{"formula": "LuSr2AsO6", "sg": "C2/m, no. 12", "xc": "HSEsol", "calculated band gap [eV]": 5.4}